Computed values

With DFT (r2SCAN), we obtain for MnIrBr6 [No. 5] (remark: the magnetic order is undecided) a net spin moment of 0.50 μB per atom.
Calculations on chalcopyrite BeGeP2 with r²SCANh yield a net spin moment of 0.00 μB per atom.
Calculations on NdBiAl2O6 [No. 44] with r²SCAN+rVV10 (remark: 4f moments left out) yield a net spin moment of 0.00 μB per atom.
Calculations on Ru3ZnSi2 [P-3m1] with DFT (r2SCAN) yield a net spin moment of 0.00 μB per atom.
Calculations on Ca3Au2Bi2 [No. 65] with DFT (PBEsol) yield a net spin moment of 0.00 μB per atom.
Calculations on LiZrSe2 [No. 164] with r²SCAN+rVV10 yield a net spin moment of 0.00 μB per atom.
Calculations on Cu13Al3 [Amm2] with DFT (r2SCAN) yield a net spin moment of 0.00 μB per atom.
Calculations on LaCoN3 [No. 14] with DFT (r2SCAN) yield a net spin moment of 0.00 μB per atom.